{"compound": "α-quartz silica", "system": "Ag_i, charge 0, spin 1/2, about C2 symmetry, nucleus: O with 2 Si at 1.61 to 1.71 Å, 2.58 Å from the atom with the most spin, mean of 2 alike", "method": "PBEsol on HSE06 geometries", "remark": "this charge is never the stable one", "isotropic ¹⁷O hyperfine coupling a [MHz]": -98.6, "axial ¹⁷O hyperfine coupling b (A∥ = a + 2b) [MHz]": -21.0, "quadrupole coupling eQVzz/h of ¹⁷O [MHz]": -4.62, "net spin on the atom (in its Voronoi cell) [electrons]": 0.141}
{"compound": "gas-phase dissociative electron attachment e⁻ + GeMe3(vinyl) → GeMe3⁻ + C2H3", "method": "r2SCAN-D4//ωB97X-D3(BJ)", "remark": "not checked against measurements", "thermochemical threshold energy at 0 K [eV]": 2.37}
{"compound": "SiH3SiH2SiH2* ⟶ SiH3SiH2* + SiH2* dissociation on the mixed Ru/Si-terminated (110) facet of RuSi (CsCl type)", "method": "r2SCAN+rVV10//rev-vdW-DF2", "remark": "the same calculation in rev-vdW-DF2 missed its lab check; an adsorbate has partly split; the barrier may be too low, as DFT didn't follow the whole path", "activation barrier from the adsorbed reactant [eV]": 0.88}
{"compound": "hydroxylated monoclinic HfO2(-111), with 2.3 terminal OH and 2.3 bridging OH per nm²", "system": "surface Hf atom (bonded to 6 O, and to O of the adsorbate; 1.6 Å below the adsorbate-free surface's top heavy atom; one of 2 alike) beside the adsorbed product of the step O-MoO2Cl* + H2O → O-MoO2(OH)* + HCl (earlier: MoO2Cl2 binds at O-H and loses Cl as HCl), coverage 0.76 per nm²", "method": "r2SCAN+rVV10", "remark": "the product may have lower forms", "shortest bond length Hf-O [Å]": 2.02, "longest bond length Hf-O [Å]": 2.23, "bond length Hf-O (to the adsorbate) [Å]": 2.16}